First-principles data

DFT (PBEsol) gives CrB-type zirconium monosilicide (biaxially strained by +3% in the (010) plane, cell otherwise fixed) (remark: doubtful) a mean Fermi speed of 4.104 10⁵ m/s.